According to r²SCAN ΔSCF on r²SCAN+rVV10 geometries, a C atom (in C2H5Zn; bonded to 2 H, C and Zn) of the adsorbed product of the step ZnEt2 → ZnEt* + Et* on clean (0001) surface of ruthenium (adsorbate coverage of 0.99 per nm²) (remark: not checked against measurements; the product may have lower forms; a charge-transfer final state, so the main line may lie higher) has a core-level C 1s binding-energy shift (relative to C bonded to 2 H, C and Zn in gaseous ZnEt2, after adding the adsorbate-free surface's work function) of -1.47 eV and a final-state (screening) part of the C 1s shift (relative to C bonded to 2 H, C and Zn in gaseous ZnEt2, after adding the adsorbate-free surface's work function) of -2.14 eV. At the HSE06 ΔSCF on r²SCAN+rVV10 geometries level, a C atom (in a molecule with no bond to the surface; bonded to 3 H and C; C-C 1.53 Å; one of 2 alike) of intact adsorbed Zr(NEtMe)4 on amorphous SiO2 surface with OH at an areal density of 4.1 nm⁻² (adsorbate coverage of 0.69 per nm²) (remark: not checked against measurements; one small patch, and a learned potential made the glass; the surface is metastable, as it has a lower form; at best metastable, as a reacted form is lower) shows a core-level C 1s binding-energy shift (relative to C bonded to 3 H and C in gaseous Zr(NEtMe)4) of 0.55 eV. According to r²SCAN ΔSCF on r²SCAN+rVV10 geometries, a C atom (bonded to H and 2 O, and to O of the surface) of intact adsorbed HCOOH on bare (-111) surface of monoclinic HfO2 (adsorbate coverage of 0.76 per nm²) (remark: not checked against measurements; at best metastable, as a reacted form is lower) has a C 1s XPS chemical shift with respect to C bound to H and 2 O in gas-phase HCOOH of -1.38 eV, an initial-state part of the C 1s shift (relative to C bonded to H and 2 O in gaseous HCOOH) of 0.86 eV and a final-state (screening) part of the C 1s shift (relative to C bonded to H and 2 O in gaseous HCOOH) of -2.24 eV. According to HSE06 ΔSCF on r²SCAN+rVV10 geometries, a C atom (in C3H9Si; bonded to 3 H and Si; one of 3 alike) of the adsorbed product of the step O-H* + SiMe3(NMe2) → O-SiMe3* + HNMe2 on hydroxylated α-Al2O3(1-102) surface with 4.1 terminal and 4.1 bridging OH groups per nm² (adsorbate coverage of 0.82 per nm²) (remark: not checked against measurements; the product may have lower forms) has a ΔEB(C 1s) relative to C bound to one Si and 3 H in gaseous (CH3)3SiN(CH3)2 of -0.98 eV. According to RPBE ΔSCF on r²SCAN+rVV10 geometries, a C atom (bonded to H and 2 N) of intact adsorbed 1,2,4-triazole on clean (110) surface of molybdenum (adsorbate coverage of 0.89 per nm²) (remark: not checked against measurements) has a core-level C 1s binding-energy shift (relative to C bonded to H and 2 N in gaseous triazole, 1.32 and 1.36 Å from its heavy neighbours, after adding the adsorbate-free surface's work function) of -1.80 eV. At the r²SCAN ΔSCF on r²SCAN+rVV10 geometries level, a C atom (in C3H9Si; bonded to 3 H and Si; one of 3 alike) of reacted SiMe3Cl (split into C3H9Si (on O) and Cl (on Zr)) on monoclinic ZrO2(-111) hydroxylated to 4.5 bridged OH groups/nm² (adsorbate coverage of 0.75 per nm²) (remark: not checked against measurements; other products may be lower) shows a C 1s XPS chemical shift vs. C bonded to 3 H and one Si in gas-phase TMCS of -1.04 eV, an initial-state part of the C 1s shift (relative to C bonded to 3 H and Si in gaseous SiMe3Cl) of 0.14 eV and a final-state (screening) part of the C 1s shift (relative to C bonded to 3 H and Si in gaseous SiMe3Cl) of -1.18 eV. According to r²SCAN ΔSCF on r²SCAN+rVV10 geometries, a C atom (in C2H6NSi; bonded to 3 H and N; one of 2 alike) of reacted SiH3(NMe2) (split into C2H6NSi (on Ir) and 3 × H (on Ir)) on clean (111) surface of iridium (adsorbate coverage of 0.98 per nm²) (remark: not checked against measurements; other products may be lower; the hole is probably overscreened in this small cell; a charge-transfer final state, so the main line may lie higher) has a core-level C 1s binding-energy shift (relative to C bonded to 3 H and N in gaseous SiH3(NMe2), after adding the adsorbate-free surface's work function) of -0.03 eV and a final-state (screening) part of the C 1s shift (relative to C bonded to 3 H and N in gaseous SiH3(NMe2), after adding the adsorbate-free surface's work function) of -1.58 eV.